Simulation summary

We ran r2SCAN+U on triclinic Bi4CoFe3O12 [P1, #1] and found that its average Bader volume of Bi is 19.1 Å^3, its average Bader volume of Co is 8.9 Å^3, its average Bader volume of Fe is 8.5 Å^3 and its average Bader volume of O is 13.2 Å^3.
When ZrAu [P4/mmm] is calculated with DFT-r2SCAN, the average Bader volume of Zr is 14.9 Å^3 and the average Bader volume of Au is 24.4 Å^3.
We ran DFT-r2SCAN on InGaO2 [R-3m] and found that its average Bader volume of In is 19.3 Å^3, its average Bader volume of Ga is 7.1 Å^3 and its average Bader volume of O is 12.1 Å^3.
We ran DFT-r2SCAN on orthorhombic BaCaSn [Pnma, #62] and found that its average Bader volume of Ba is 33.5 Å^3, its average Bader volume of Ca is 17.7 Å^3 and its average Bader volume of Sn is 63.3 Å^3.
When cubic ZnIn5Se8 [F-43m, #216] is calculated with r2SCAN+rVV10, the average Bader volume of Zn is 16.3 Å^3, the average Bader volume of In is 18.2 Å^3 and the average Bader volume of Se is 31.8 Å^3.
We ran DFT-r2SCAN on MgTiRhZn [F-43m] and found that its average Bader volume of Mg is 5.2 Å^3, its average Bader volume of Ti is 10.8 Å^3, its average Bader volume of Rh is 26.1 Å^3 and its average Bader volume of Zn is 18.4 Å^3.
We ran r2SCAN+U on InCrO4 [Cmcm] and found that its average Bader volume of In is 11.7 Å^3, its average Bader volume of Cr is 7.8 Å^3 and its average Bader volume of O is 14.9 Å^3.
We ran r2SCAN+rVV10 on Cu2ZnNiTe4 [I-42m] and found that its average Bader volume of Cu is 16.3 Å^3, its average Bader volume of Zn is 16.8 Å^3, its average Bader volume of Ni is 15.6 Å^3 and its average Bader volume of Te is 33.8 Å^3.
When monoclinic Pb2InTaO6 [C2/m, #12] is calculated with DFT-r2SCAN, the average Bader volume of Pb is 19.8 Å^3, the average Bader volume of In is 11.1 Å^3, the average Bader volume of Ta is 8.9 Å^3 and the average Bader volume of O is 12.9 Å^3.
We ran DFT-r2SCAN on tetragonal LaMgIn2 [P4/mmm, #123] and found that its average Bader volume of La is 25.1 Å^3, its average Bader volume of Mg is 11.8 Å^3 and its average Bader volume of In is 35.2 Å^3.
When stibnite-type Bi2S3 is calculated with r2SCAN+rVV10, the average Bader volume of Bi is 22.6 Å^3 and the average Bader volume of S is 26.8 Å^3.
When orthorhombic Hf3NiIr2Zn2Al [Amm2, #38] is calculated with DFT-r2SCAN, the average Bader volume of Hf is 13.3 Å^3, the average Bader volume of Ni is 18.6 Å^3, the average Bader volume of Ir is 24.9 Å^3, the average Bader volume of Zn is 14.6 Å^3 and the average Bader volume of Al is 8.4 Å^3.
We ran DFT-r2SCAN on rhombohedral BaZrF6 [R-3m, #166] and found that its average Bader volume of Ba is 23.6 Å^3, its average Bader volume of Zr is 9.8 Å^3 and its average Bader volume of F is 15.1 Å^3.
When tetragonal V3S [I-42m, #121] is calculated with DFT-r2SCAN, the average Bader volume of V is 11.3 Å^3 and the average Bader volume of S is 15.9 Å^3.
When GaNb2S4 [Imm2] is calculated with DFT-r2SCAN, the average Bader volume of Ga is 21.6 Å^3, the average Bader volume of Nb is 13.0 Å^3 and the average Bader volume of S is 23.8 Å^3.
When TiPt12In3 [P4/mmm] is calculated with DFT-r2SCAN, the average Bader volume of Ti is 8.7 Å^3, the average Bader volume of Pt is 17.2 Å^3 and the average Bader volume of In is 12.8 Å^3.
When Ni4AuSe8 [F-43m] is calculated with DFT-r2SCAN, the average Bader volume of Ni is 10.6 Å^3, the average Bader volume of Au is 25.3 Å^3 and the average Bader volume of Se is 24.2 Å^3.
We ran DFT-r2SCAN on rhombohedral Sc2BiP [R-3m, #166] and found that its average Bader volume of Sc is 11.6 Å^3, its average Bader volume of Bi is 37.4 Å^3 and its average Bader volume of P is 29.6 Å^3.
When tetragonal BaSr3Mo4O12 [P4/nmm, #129] is calculated with r2SCAN+U, the average Bader volume of Ba is 21.2 Å^3, the average Bader volume of Sr is 16.4 Å^3, the average Bader volume of Mo is 10.2 Å^3 and the average Bader volume of O is 12.7 Å^3.
When Zr2Ta3Ir [P63/mmc] is calculated with DFT-r2SCAN, the average Bader volume of Zr is 15.5 Å^3, the average Bader volume of Ta is 19.7 Å^3 and the average Bader volume of Ir is 25.9 Å^3.
We ran DFT-r2SCAN on orthorhombic Fe5Co6Al [Immm, #71] and found that its average Bader volume of Fe is 10.9 Å^3, its average Bader volume of Co is 12.8 Å^3 and its average Bader volume of Al is 5.9 Å^3.
We ran DFT-r2SCAN on tetragonal Y2Pt4Ge3Sb [P-4m2, #115] and found that its average Bader volume of Y is 15.8 Å^3, its average Bader volume of Pt is 23.2 Å^3, its average Bader volume of Ge is 15.8 Å^3 and its average Bader volume of Sb is 20.7 Å^3.
When Rb2AuCdO [P21/m] is calculated with r2SCAN+rVV10, the average Bader volume of Rb is 27.6 Å^3, the average Bader volume of Au is 37.1 Å^3, the average Bader volume of Cd is 23.0 Å^3 and the average Bader volume of O is 20.3 Å^3.
When orthorhombic La2Cu2O5 [Pbam, #55] is calculated with DFT-r2SCAN, the average Bader volume of La is 17.4 Å^3, the average Bader volume of Cu is 9.5 Å^3 and the average Bader volume of O is 11.6 Å^3.